Calculated properties

[RPBE] Be impurity at the Σ9 (114)[1-10] symmetric tilt grain boundary in body-centered cubic Mo, one solute atom per 0.84 nm² (remark: only its sign in r2SCAN was checked against measurements): free-surface minus interface segregation energy per solute atom (Rice-Wang, negative = embrittling), with the most stable site on either fracture surface = -0.25 eV
[RPBE] Re at a Σ = 5 (001) twist boundary in fcc Rh, one solute atom per 0.72 nm² (remark: only its sign in r2SCAN was checked against measurements): free-surface minus interface segregation energy per solute atom (Rice-Wang, negative = embrittling), with the most stable site on either fracture surface = -0.16 eV
[DFT (PBEsol)] Pd at the Σ5 (310)[001] symmetric tilt grain boundary in fcc Ir, one solute atom per 0.94 nm² (remark: only its sign in r2SCAN was checked against measurements): free-surface minus interface segregation energy per solute atom (Rice-Wang, negative = embrittling), with the most stable site on either fracture surface = -0.72 eV